Computed values

Q: What does r²SCAN give for a (10-1) slab of CuTi2O2(PO4)2 (P21/c) (top layer TiO2, then O)?
A: The surface energy per unit area is 1.08 J m-2.

Task: estimate the HSE result for SiTe2 (P21/c).
Answer: calculated monolayer band gap 2.16 eV

Q: What does HSE give for a (101) slab of BaSO4 (Pnma) (top layer Ba, then 2 O, from the bulk band edges)?
A: The CBM depth below vacuum is -1.46 eV.

Task: estimate the r²SCAN result for an isolated As solute atom in V3GeN (Cmcm) (remark: it replaces Ge).
Answer: heat of solution ΔH_sol at the solubility limit 0.22 eV and volume change ΔV 0.1 Å³ per solute atom

Task: estimate the HSE result for a (100) slab of AgSbSe2F6 (C2/c) (top layer Se, then F, from the bulk band edges).
Answer: ionization energy 6.48 eV

Q: What does r2SCAN with HSE06 band edges give for a Zn antisite on the Ca site (Zn(Ca)) in Ca5ZnO6 (C2/m) (4g site at (0, 0.34, 0), under growth conditions most favorable to the defect) (remark: further charges may be stable)?
A: The formation energy with the Fermi level at midgap is 0.28 eV.

Q: What does r²SCAN give for a neutral O vacancy in Ti8ON7 (Fm-3m) (O-rich)?
A: The unrelaxed defect formation energy is 4.93 eV and the ΔM_tot is 0.0 Bohr magnetons.

Q: What does r²SCAN give for a (0001) slab of LaMg2Ni9 (R-3m) (top layer LaNi2, then 3 Ni and, on the other side, top layer 3 Ni, then Mg)?
A: The average surface formation energy is 1.89 J m-2 and the mean tensile surface stress τ (in-plane average) is 2.6 N/m.

Task: estimate the HSE result for a (100) slab of FePS (P21/c) (top layer S, then Fe, from the bulk band edges).
Answer: ionization energy 6.49 eV

Q: What does r²SCAN give for a (10-11) slab of Ba6PdCu (P-31c) (top layer Ba, then Ba, Ba and Pd and, on the other side, top layer Ba, then Ba, Ba, Cu and Pd)?
A: The average surface formation energy is 0.42 J m-2 and the mean tensile surface stress τ (in-plane average) is 0.2 N/m.

Task: estimate the HSE result for an Al antisite on the Ca site (Al(Ca)) in CaAlTaO5 (C2/c) (remark: further charges may be stable).
Answer: (1+/1-) thermodynamic transition level above the valence band edge 4.58 eV and (1+/1-) thermodynamic transition level below the conduction band edge 0.97 eV

Task: estimate the HSE result for N substituting for O (N(O)) in cuspidine-type Pr4Ga2O9 (4e site (0.07, 0.75, 0.89)) (remark: 4f levels left out).
Answer: (3+/2+) thermodynamic transition level above the valence band edge 1.20 eV, (3+/2+) thermodynamic transition level below the conduction band edge 3.95 eV, (0/1-) thermodynamic transition level above the valence band edge 2.00 eV and (0/1-) thermodynamic transition level below the conduction band edge 3.15 eV

Task: estimate the HSE result for Mg on In's site next to O on P's site in zinc-blende InP (F-43m).
Answer: binding energy E_b for Mg(In)′ + O(P)^• → (Mg(In)-O(P))^× (positive = bound) 0.91 eV

Task: estimate the r2SCAN+rVV10 with HSE06 band edges result for Ta on W's site in 2H-WTe2 (P63/mmc) (in the growth that favours it most).
Answer: E_f(q = 0, E_F = E_VBM) 0.45 eV and E_f(q = -1, E_F = E_VBM) 0.53 eV

Task: estimate the r2SCAN+rVV10 result for Cu2ZnSnTe3Se (Cm).
Answer: N(E_F) with SOC 0.02 per eV per atom

Task: estimate the r²SCAN result for a (111) slab of Mn4Al13Si4 (F-43m) (top layer Mn, then 3 Al and, on the other side, top layer Al, then 3 Si).
Answer: average surface formation energy 1.28 J m-2 and mean tensile surface stress τ (in-plane average) 1.7 N/m